With HSE06, we obtain for AlZnBaI₇ [P1, no. 1] a computed E_g of 3.98 eV.
With HSE06, we obtain for K2TiOF4 [P4mm] a computed E_g of 5.91 eV.
Calculations on BiLuLaO₂ [C2/m, no. 12] with r2SCAN+rVV10 yield a computed E_g of 0.00 eV.
Calculations on double perovskite NbDySr₂O₆ with HSE06 (remark: 4f levels left out) yield a computed E_g of 4.87 eV.
Calculations on sodium magnesium trifluoride [R3c, no. 161] with DD-r2SCANH yield a computed E_g of 13.54 eV.
With GW (G0W0@r2SCAN), we obtain for ScLiSe₂ [R3̄m, no. 166] (start: r²SCAN) a computed E_g of 2.61 eV.
With HSE06, we obtain for AgK₂AsCl₆ [Fm3̄m, no. 225] a computed E_g of 1.95 eV.
With HSE06, we obtain for rubidium tetrafluoroaurate(III) [I4/mcm, no. 140] a computed E_g of 4.72 eV.
With HSE06+D3, we obtain for GaTeCl [Pnnm] a computed E_g of 3.03 eV.
With DD-r2SCANH with spin-orbit coupling, we obtain for Cu2P2SeS [P21] a computed E_g of 1.19 eV.
With HSE06, we obtain for ordered Rb₀.₅K₀.₅Br₃ [P2/m, no. 10] a computed E_g of 3.27 eV.
Calculations on CsTl₇Te₄O₁₂ [P1, no. 1] with DD-RSH-CAM with spin-orbit coupling yield a computed E_g of 3.79 eV.
With HSE06, we obtain for SnK₂Cl₂F₄ [I4/mmm, no. 139] a computed E_g of 6.11 eV.
With HSE06, we obtain for CsRhSe₂O₈ [P3̄, no. 147] a computed E_g of 3.88 eV.
With HSE06, we obtain for Li2CdS2 [P-3m1] a computed E_g of 3.62 eV.
With HSE06, we obtain for Ga₄Ge₃O₁₂ [C2/m, no. 12] a computed E_g of 3.94 eV.